Na on Ta's site in ferroelectric LiTaO3 (R3c) was studied in DFT (r2SCAN) (remark: this charge state isn't settled), where its μ_Na in the PAW sphere at defect charge state q = +3 equals 0.00 μ_B and its μ_Na in the PAW sphere at defect charge state q = -1 equals 0.00 μ_B. The Li interstitial in CuAu-I ordered InGaAs2 (an ordered alloy, in the lowest form on its migration path) was studied in DFT (r2SCAN) (remark: a rival form or path lies close; not checked against measurements), where its relaxation volume ΔV_rel of the +1 charge state, Fermi energy at the valence band edge equals 10.4 Å3 and its V_rel (q = +1, EF = CBM) equals 25.8 Å3. The reaction Si2Cl6 → Si2Cl5* + Cl* on clean (110) facet of W (1.13 nm² cell) was studied in r2SCAN+rVV10 (remark: this method missed its lab check on barriers), where its apparent barrier (transition state vs. separated reactants) equals -0.71 eV. Within r2SCAN on r2SCAN+rVV10 geometries, a surface Mo atom (bonded to 2 O and 10 Mo, and to Br of the adsorbate; 1.2 Å below the adsorbate-free surface's top heavy atom; one of 2 alike) beside intact adsorbed HfBr4 on Mo(110)-(2×1) with 0.5 ML of O in threefold hollow sites (coverage 0.89 per nm²) (remark: partly dissociated, with a bond stretched by over 18%) is found to have a Bader atomic charge q(Mo) in the electronic ground state of 0.50 e and a Mo Bader charge (core-hole state, incl. hole charge) of 0.05 e. adsorbed CH3C(O)CHC(CH2)O on Ru(0001) with preadsorbed Si at 15.7 atoms/nm² (1.59 nm² cell) was studied in r2SCAN+rVV10//rev-vdW-DF2 (remark: the same calculation in rev-vdW-DF2 missed its lab check on clean surfaces; the search may have missed a lower arrangement of the layer), where its formation energy E_f with respect to gaseous CH4, H2O and H2 equals 3.33 eV. Within transition-state theory on rev-vdW-DF2//r2SCAN+rVV10, the reaction Ge-O-H* + HfCl4 → Ge-O-HfCl3* + HCl (next cycle's ligand exchange; following O-H* + GeCl4 → O-GeCl3* + HCl and then O-GeCl3* + H2O → O-GeCl2(OH)* + HCl and then O-GeCl2(OH)* + H2O → O-GeCl(OH)2* + HCl and then O-GeCl(OH)2* + H2O → O-Ge(OH)3* + HCl; the grafted Ge is bonded to one O of the surface) on alpha-cristobalite SiO2 (101) surface, single silanol coverage 4.9 /nm² (1.63 nm² cell) (remark: r2SCAN+rVV10 missed its lab check on barriers; the products lie above the transition state) is found to have a log rate (base 10, s⁻¹ per free site) with the gas at 1 Torr as the initial state, at 300 °C of 4.3, a log rate (base 10, s⁻¹ per free site) with the gas at 1 Torr as the initial state, at 400 °C of 3.9, a log10 k_ads→TS (k in s⁻¹) at 100 °C of 3.6, a log10 k_ads→TS (k in s⁻¹) at 200 °C of 5.6, a log10 k_ads→TS (k in s⁻¹) at 300 °C of 6.9 and a log10 k_ads→TS (k in s⁻¹) at 400 °C of 7.9. CH3N(CH3)CH2C(CH3)O adsorbed on Ni(111) was studied in detailed balance with unit sticking on r2SCAN+rVV10//rev-vdW-DF2 (remark: the same calculation in rev-vdW-DF2 missed its lab check on binding energies), where its log10 k_des(200 °C) in s⁻¹ equals -1.7, its log10 k_des(300 °C) in s⁻¹ equals 2.1 and its log10 k_des(400 °C) in s⁻¹ equals 4.8. the Co + Tl system (two neutral atoms in free space) (lowest electronic state found, relative to the separate atoms) was studied in scalar-relativistic MP2 (remark: not checked against measurements; lacks spin-orbit coupling, which matters here; less sure, as one determinant describes the pair poorly; far from CCSD(T), as second order isn't enough), where its pair potential V(r) at r = 1.5 Å equals 19.27 eV. Within scalar-relativistic r2SCAN, an isolated pair of neutral Fe and Ag atoms (lowest electronic state found) is found to have an excitation energy from the lowest to the next electron configuration found at 0.3 Å of 0.62 eV, an excitation energy from the lowest to the next electron configuration found at 0.45 Å of 0.98 eV, an excitation energy from the lowest to the next electron configuration found at 0.5 Å of 0.37 eV, an excitation energy from the lowest to the next electron configuration found at 0.6 Å of 0.53 eV, an excitation energy from the lowest to the next electron configuration found at 0.7 Å of 0.42 eV and an excitation energy from the lowest to the next electron configuration found at 0.8 Å of 0.40 eV. gaseous La(vinyl)Cl2 (name: dichloro(vinyl)lanthanum) was studied in ωB97X-D3(BJ), where its distance from central La to ligand C equals 2.431 angstrom, its distance from central La to ligand Cl equals 2.613 angstrom, its C-La-Cl bond angle equals 115 ° and its angle Cl-La-Cl equals 122 °. An O atom (bonded to 1 In, 1 Ga and 1 Zn at 1.83 to 2.09 Å) in low-density amorphous InGaZnO4 (4.75 g/cm³) (defect-free, quenched sample 8) was studied in HSE06 on r2SCAN geometries (remark: such values missed their lab check; a learned potential made the glass), where its ¹⁷O quadrupole coupling constant (C_Q) equals -3.42 MHz. Within PBE0-D3(BJ), the gas-phase reaction Zr(CF3)Cl3 → ZrCl3 + CF3 (remark: not checked against measurements) is found to have a bond dissociation enthalpy, ΔH_298 of 255.3 kJ mol⁻¹ and an entropy of reaction, ΔS_rxn (T = 298 K, P = 1 bar) of 168 J/(mol K). surface-bound CH2NH on (10-11)-oriented hexagonal MoSi2 with silicon termination was studied in optB88-vdW//rev-vdW-DF2 (remark: the same calculation in rev-vdW-DF2 missed its lab check), where its adsorption energy (negative values indicate binding) equals -2.11 eV and its formation energy E_f with respect to gaseous CH4, NH3 and H2 equals 0.24 eV. Within scalar-relativistic r2SCAN, an isolated pair of neutral Li and Ca atoms (lowest electronic state found, spin-unrestricted) is found to have a number of unpaired electrons (nα − nβ) at r = 0.3 Å of 3, a number of unpaired electrons (nα − nβ) at r = 0.35 Å of 3, a number of unpaired electrons (nα − nβ) at r = 0.4 Å of 3, a number of unpaired electrons (nα − nβ) at r = 0.45 Å of 3, a number of unpaired electrons (nα − nβ) at r = 0.5 Å of 3 and a number of unpaired electrons (nα − nβ) at r = 0.6 Å of 3. gaseous BH(NMe2)⁺ (singlet, cation of: (dimethylamido)hydridoboron) was studied in ωB97X-D3(BJ), where its net Hirshfeld charge on the B atom equals 0.50 e, its Hirshfeld charge of the lone H atom attached to the central B atom equals 0.07 e and its net Hirshfeld charge on the dimethylamide ligand equals 0.43 e. Within DFT (PBEsol), tetragonal (P42/nmc) Hf0.5Zr0.5O2 with Ce on 12.5% of the cation sites (clamped to the polar phase's (001) plane at 0% biaxial strain, in its own lowest orientation, one quasi-random Hf14Zr14Ce4O64 cell) (remark: not checked against measurements) is found to have a short lattice constant of the pseudocubic cell of 5.087 angstrom, an intermediate pseudocubic lattice constant of 5.096 angstrom and a largest of the three pseudocubic cell lengths of 5.277 angstrom. Within DFT (PBEsol), atomic site-swapping disorder in cubic Al3Lu (Pm-3m, cubic) (long-range order parameter 0.00, where 1 is ordered and 0 random) (remark: the lattice partly rebuilt itself on relaxing; a cell changed shape, which a film might not allow) is found to have a closest Lu···Lu contact of 3.06 angstrom, a shortest Lu–Al distance of 2.78 angstrom and a closest Al···Al contact of 2.52 angstrom. gaseous AlCl(NCO) (name: chloro(isocyanato)aluminium) was studied in ωB97M-V without VV10//ωB97X-D3(BJ) (remark: not checked against measurements), where its mean static electronic polarisability equals 10.2 Å3. the gas-phase dissociative electron attachment e⁻ + Rh(OMe)3 → Rh(OMe)2⁻ (rearranged) + OCH3 was studied in B2GP-PLYP-D3(BJ)//ωB97X-D3(BJ) (remark: not checked against measurements), where its thermochemical reaction threshold ΔE(0 K) equals 0.69 eV. Within DD-PBE0 on HSE06 geometries, a Ga-on-N antisite in wurtzite gallium nitride (P63mc, hexagonal) (charge +3, spin 1/2, about Cs symmetry, nucleus: Ga with 3 N at 1.89 Å, 3.38 Å from the atom with the most spin) (remark: this charge is never the stable one) is found to have an e²qQ/h for ⁶⁹Ga of 88.9 MHz and a spin density integrated over the atom's Voronoi cell of 0.036 electrons. V_O near the a-SiO2/a-InGaZnO4 interface, model 2 (1.8 Å into the amorphous SiO2 from interface 1, total charge 0, reaction: Si-Si + H2O → Si-OH + H-Si) was studied in RPBE + transition-state theory with a kT/h prefactor (remark: one path at one site in one model; the bonds that change differ from those named; may include a change elsewhere in the stack; more than one step, with one saddle converged; not checked against measurements), where its log10(kf/s⁻¹) with zero-point energy correction at 125 °C equals 6.2, its log10(kf/s⁻¹) with zero-point energy correction at 400 °C equals 9.2, its zero-point-corrected log10 of the reverse reaction rate in s⁻¹ at 125 °C equals -12.4 and its zero-point-corrected log10 of the reverse reaction rate in s⁻¹ at 400 °C equals -1.8. Within HSE06 (relaxed in HSE06), an O vacancy with two H inside, in amorphous GaZnO (cation ratio Ga:Zn = 5:1) (remark: a learned potential made the glass; not checked against measurements; the RPA puts such levels lower in energy) is found to have a transition energy E(+2/0), standard deviation over sites of 0.24 eV and a standard deviation of the (+2/0) charge transition level over sites, after any downhill hop in each charge state of 0.31 eV. A surface Hf atom (bonded to 3 O and 3 F, and to N of the adsorbate; 2.2 Å below the adsorbate-free surface's top heavy atom) beside intact adsorbed aniline on HfO2(-111) (monoclinic, fluorinated, F coverage 18.3 nm⁻²) (coverage 0.76 per nm²) was studied in r2SCAN on r2SCAN+rVV10 geometries (remark: the surface is metastable, as it has a lower form; a bond of the surface opens; less sure, as electrons probably drifted into a level that the hole pulls down), where its Hf Bader charge (core-hole state, incl. hole charge) equals 2.76 e. the SeWS/SWSe bilayer of Janus WSSe in the AbA BcB configuration (sites lettered from the bottom, anions in capitals, in an applied vertical field D/ε0, positive upward, atoms held fixed, steps are vacuum above minus below, without the applied field's own drop) was studied in DFT (LDA) (remark: not checked against measurements), where its electrostatic potential difference at -2 V/nm (above minus below, excluding the applied field's own drop) equals -2254.7 mV, its electrostatic potential difference at -1 V/nm (above minus below, excluding the applied field's own drop) equals -1175.1 mV, its electrostatic potential difference at -0.4 V/nm (above minus below, excluding the applied field's own drop) equals -527.4 mV, its electrostatic potential difference at 0 V/nm (above minus below, excluding the applied field's own drop) equals -95.5 mV, its electrostatic potential difference at 0.4 V/nm (above minus below, excluding the applied field's own drop) equals 336.3 mV and its electrostatic potential difference at 1 V/nm (above minus below, excluding the applied field's own drop) equals 983.9 mV.